Simulation summary

At the MACE-MPA-0 (machine-learned potential) level, niobium diphosphide (NbP<sub>2</sub>) (I4/mmm, no. 139) shows an isotropic shear modulus μ (Hill approximation) of 100.1 GPa, a modulus of elasticity (Hill average) of 261.3 GPa, an elastic stiffness constant C<sub>11</sub> of 364.5 GPa, an elastic stiffness constant C<sub>12</sub> of 184.0 GPa, an elastic stiffness constant C<sub>13</sub> of 125.2 GPa and an elastic stiffness constant C<sub>33</sub> of 407.3 GPa.

At the MACE-MPA-0 (machine-learned potential) level, KLaNb<sub>2</sub>O<sub>6</sub> (P4/mmm, no. 123) shows an isotropic shear modulus μ (Hill approximation) of 65.32 GPa, a modulus of elasticity (Hill average) of 174.4 GPa, an elastic stiffness constant C<sub>11</sub> of 311.3 GPa, an elastic stiffness constant C<sub>12</sub> of 99.52 GPa, an elastic stiffness constant C<sub>13</sub> of 106.6 GPa and an elastic stiffness constant C<sub>33</sub> of 338.1 GPa.

At the MACE-MPA-0 (machine-learned potential) level, Li<sub>4</sub>CoAuIn<sub>2</sub> (R3m, no. 160) shows an isotropic shear modulus μ (Hill approximation) of 25.92 GPa, a modulus of elasticity (Hill average) of 66.72 GPa, an elastic stiffness constant C<sub>11</sub> of 97.92 GPa, an elastic stiffness constant C<sub>12</sub> of 34.49 GPa, an elastic stiffness constant C<sub>13</sub> of 24.18 GPa and an elastic stiffness constant C<sub>33</sub> of 108.2 GPa.

According to SevenNet-0 (machine-learned potential), Ba2ScTaO6 (Amm2) has an isotropic shear modulus μ (Hill approximation) of 69.41 GPa, a modulus of elasticity (Hill average) of 173.3 GPa, a Poisson's ratio (Voigt–Reuss–Hill average) of 0.248, a longitudinal sound speed in the polycrystalline material of 5.513 km s⁻¹, a shear sound speed (polycrystalline) of 3.189 km s⁻¹ and a Debye temperature (elastic) of 432.0 K.

At the PET-OMat-S (machine-learned potential) level, WRuIr<sub>2</sub>O<sub>8</sub> (Cmmm, no. 65) shows an isotropic shear modulus μ (Hill approximation) of 96.33 GPa, a modulus of elasticity (Hill average) of 256.4 GPa, a Poisson's ratio (Voigt–Reuss–Hill average) of 0.331, a longitudinal sound speed in the polycrystalline material of 6.207 km s⁻¹, a shear sound speed (polycrystalline) of 3.122 km s⁻¹ and a Debye temperature (elastic) of 466.4 K.

At the MACE-MPA-0 (machine-learned potential) level, LiGa<sub>3</sub> (Pm-3m, no. 221) shows an isotropic shear modulus μ (Hill approximation) of 14.95 GPa, a modulus of elasticity (Hill average) of 40.06 GPa, an elastic stiffness constant C<sub>11</sub> of 62.66 GPa, an elastic stiffness constant C<sub>12</sub> of 31.13 GPa, an elastic stiffness constant C<sub>44</sub> of 14.43 GPa and a Poisson's ratio (Voigt–Reuss–Hill average) of 0.340.

According to PET-OMat-S (machine-learned potential), PbGe (F-43m, no. 216) has an isotropic shear modulus μ (Hill approximation) of 22.12 GPa, a modulus of elasticity (Hill average) of 54.05 GPa, an elastic stiffness constant C<sub>11</sub> of 54.81 GPa, an elastic stiffness constant C<sub>12</sub> of 21.16 GPa, an elastic stiffness constant C<sub>44</sub> of 26.57 GPa and a Poisson's ratio (Voigt–Reuss–Hill average) of 0.222.

At the PET-OMat-S (machine-learned potential) level, AgCu<sub>2</sub>Al<sub>3</sub> (P4/mmm, no. 123) shows an isotropic shear modulus μ (Hill approximation) of 24.71 GPa, a modulus of elasticity (Hill average) of 68.55 GPa, an elastic stiffness constant C<sub>11</sub> of 145.7 GPa, an elastic stiffness constant C<sub>12</sub> of 88.47 GPa, an elastic stiffness constant C<sub>13</sub> of 86.12 GPa and an elastic stiffness constant C<sub>33</sub> of 111.1 GPa.

According to PBE+D3, WZ gallium monoarsenide has an isotropic shear modulus μ (Hill approximation) of 40.10 GPa, a modulus of elasticity (Hill average) of 100.3 GPa, an elastic stiffness constant C<sub>11</sub> of 125.5 GPa, an elastic stiffness constant C<sub>12</sub> of 44.15 GPa and an elastic stiffness constant C<sub>13</sub> of 28.06 GPa. In the lab, GaAs (F-43m) shows a shear modulus of 47 GPa (polycrystal, 298 K) and a Young's modulus of 118 GPa.

At the DFT (PBE) level, MgCdSSe (Pmm2, no. 25) shows an isotropic shear modulus μ (Hill approximation) of 16.92 GPa, a modulus of elasticity (Hill average) of 45.59 GPa, a Poisson's ratio (Voigt–Reuss–Hill average) of 0.347, a longitudinal sound speed in the polycrystalline material of 4.301 km s⁻¹ and a shear sound speed (polycrystalline) of 2.082 km s⁻¹.

According to MACE-MPA-0 (machine-learned potential), WMoN2 (P3m1) has an isotropic shear modulus μ (Hill approximation) of 51.95 GPa, a modulus of elasticity (Hill average) of 143.6 GPa, an elastic stiffness constant C<sub>11</sub> of 287.9 GPa, an elastic stiffness constant C<sub>12</sub> of 201.0 GPa, an elastic stiffness constant C<sub>13</sub> of 127.1 GPa and an elastic stiffness constant C<sub>33</sub> of 338.8 GPa.

At the PET-OMat-S (machine-learned potential) level, HfTaAlC (P-3m1, no. 164) shows an isotropic shear modulus μ (Hill approximation) of 103.7 GPa, a modulus of elasticity (Hill average) of 254.4 GPa, an elastic stiffness constant C<sub>11</sub> of 286.9 GPa, an elastic stiffness constant C<sub>12</sub> of 79.47 GPa, an elastic stiffness constant C<sub>13</sub> of 96.66 GPa and an elastic stiffness constant C<sub>33</sub> of 275.3 GPa.

At the SevenNet-0 (machine-learned potential) level, TiTaAl<sub>2</sub> (Pmmm, no. 47) shows an isotropic shear modulus μ (Hill approximation) of 25.45 GPa, a modulus of elasticity (Hill average) of 72.08 GPa, a Poisson's ratio (Voigt–Reuss–Hill average) of 0.416, a longitudinal sound speed in the polycrystalline material of 4.984 km s⁻¹, a shear sound speed (polycrystalline) of 1.889 km s⁻¹ and a Debye temperature (elastic) of 250.8 K.

According to MACE-MPA-0 (machine-learned potential), hexagonal WO3 (P6/mmm) has an isotropic shear modulus μ (Hill approximation) of 97.61 GPa, a modulus of elasticity (Hill average) of 244.2 GPa, a relative energy vs. the P4/nmm polymorph of 4.15 meV per atom, a Poisson's ratio (Voigt–Reuss–Hill average) of 0.251, a longitudinal sound speed in the polycrystalline material of 6.917 km s⁻¹ and a shear sound speed (polycrystalline) of 3.990 km s⁻¹.

At the SevenNet-0+D3(BJ) (machine-learned potential) level, Ga₄TeSeS₂ (P3m1) shows an isotropic shear modulus μ (Hill approximation) of 11.59 GPa, a modulus of elasticity (Hill average) of 29.35 GPa, an elastic stiffness constant C<sub>11</sub> of 53.61 GPa, an elastic stiffness constant C<sub>12</sub> of 18.85 GPa, an elastic stiffness constant C<sub>13</sub> of 7.82 GPa and an elastic stiffness constant C<sub>33</sub> of 26.96 GPa.

At the PET-OMat-S+D3(BJ) (machine-learned potential) level, W2Se3Te (Pmc21) shows an isotropic shear modulus μ (Hill approximation) of 33.12 GPa, a modulus of elasticity (Hill average) of 82.12 GPa, a ΔE relative to the Pmn21 configuration of -1.041 meV per atom and a Poisson's ratio (Voigt–Reuss–Hill average) of 0.240.